Calculated properties

Task: estimate the r2SCAN+rVV10 shifted to the HSE06 gap result for KCuIF [No. 156].
Answer: refractive index at 589 nm (across c) 2.07 and refractive index at 589 nm (along c) 1.77

Task: estimate the r2SCAN+rVV10 shifted to the HSE06 gap result for C15H15NO5 [No. 2].
Answer: refractive index at 589 nm (perpendicular to the bc plane) 1.57, refractive index at 589 nm (at 40° from b) 1.81 and refractive index at 589 nm (at 17° from c) 2.09

Task: estimate the r2SCAN+rVV10 shifted to the HSE06 gap result for C20H32Cl9In3P4 [No. 1].
Answer: refractive index at 589 nm (at 35° from c) 1.69, refractive index at 589 nm (at 52° from b) 1.82 and refractive index at 589 nm (at 44° from b) 1.82

Task: estimate the r2SCAN shifted to the HSE06 gap result for huntite-type TmAl3(BO3)4.
Answer: refractive index at 589 nm (across c) 1.75 and refractive index at 589 nm (along c) 1.68

Q: What does r2SCAN shifted to the HSE06 gap give for melilite-type Ba2MgSi2O7?
A: The refractive index at 589 nm (across c) is 1.67 and the refractive index at 589 nm (along c) is 1.69.

Q: What does r2SCAN+rVV10 shifted to the HSE06 gap give for PaBr11 [No. 2]?
A: The refractive index at 589 nm (at 30° from b) is 1.89, the refractive index at 589 nm (at 55° from c) is 2.36 and the refractive index at 589 nm (at 43° from a) is 2.88.

Q: What does r2SCAN shifted to the HSE06 gap give for Na3POSe3 [Cmc21]?
A: The refractive index at 589 nm (along a) is 2.22, the refractive index at 589 nm (along b) is 2.18 and the refractive index at 589 nm (along c) is 1.96.

Q: What does r2SCAN shifted to the HSE06 gap give for Ag2PdF5 [No. 15]?
A: The refractive index at 589 nm (perpendicular to the bc plane) is 1.97, the refractive index at 589 nm (along b) is 2.02 and the refractive index at 589 nm (along c) is 2.60.

Task: estimate the r2SCAN shifted to the HSE06 gap result for Ba5(AsO4)3S [No. 11].
Answer: refractive index at 589 nm (along b) 1.76, refractive index at 589 nm (at 42° from c) 1.82 and refractive index at 589 nm (at 13° from a) 1.93

Task: estimate the r2SCAN shifted to the HSE06 gap result for FrAuH3 [No. 139].
Answer: refractive index at 589 nm (across c) 2.14 and refractive index at 589 nm (along c) 2.01

Task: estimate the r2SCAN+rVV10 shifted to the HSE06 gap result for In2GaPuI6 [No. 146].
Answer: refractive index at 589 nm (across c) 2.50 and refractive index at 589 nm (along c) 2.39

Task: estimate the r2SCAN+U shifted to the HSE06 gap result for CuCoAs2O7 [P1].
Answer: refractive index at 589 nm (at 18° from a) 1.90, refractive index at 589 nm (at 41° from c) 1.97 and refractive index at 589 nm (at 32° from b) 2.03